## Sr6Sb2O11 in P1
r2SCAN shifted to the HSE06 gap results
refractive index extrapolated to infinite wavelength: 1.82
electronic dielectric constant: 3.31
n(589 nm): 1.85
Δn(λ → ∞): 0.015
birefringence at 589 nm: 0.016
Abbe coefficient: 42

## barium cobalt palladium oxide (Ba2CoPdO6) in C2/m, monoclinic
r2SCAN+U results
Ba 5d projected DOS at the Fermi level (states/eV per Ba atom): 0.067
Co 3d projected DOS at the Fermi level (states/eV per Co atom): 0.14
Pd 4d projected DOS at the Fermi level (states/eV per Pd atom): 0.90
O 2p projected DOS at the Fermi level (states/eV per O atom): 0.49

## Nb-W-Mo compound NbWMo in I4mm, tetragonal
DFT (r2SCAN) results
colour parameter L*: 80
colour parameter a*: 3
b*: -1
C* (CIELAB color): 3

## olivine-type cobalt(III) phosphate
r2SCAN+U results
C44: 50.1 GPa
C55: 55.8 GPa
C66: 57.9 GPa

## Rb2PdIBr3 in Amm2
r2SCAN+rVV10 results
mean atomic volume: 37.6 Å³/atom

## silver magnesium aluminum telluride (AgMg2AlTe4) in I-42m, tetragonal
GW (G₀W₀@r2SCAN) results
calculated minimum direct energy gap: 3.18 eV
quasiparticle renormalization factor Z at the VBM: 0.78
quasiparticle weight at the conduction band minimum: 0.80
calculated energy gap including spin-orbit interaction: 2.99 eV
calculated direct band gap with SOC: 2.99 eV

## YRhIn2 in Cmcm
DFT (r2SCAN) results
shear modulus μ: 31.2 GPa
Young's modulus E: 84.5 GPa
lateral contraction ratio ν: 0.35
crystallographic density Dx: 8.08 g cm⁻³
bulk modulus −V(∂P/∂V): 96.0 GPa
universal elastic anisotropy (AU): 2.1

## Ba2Ag2CoO2Se2 in I4/mmm, tetragonal
DFT (r2SCAN) results
magnetic moment per atom: 0.00 μB per atom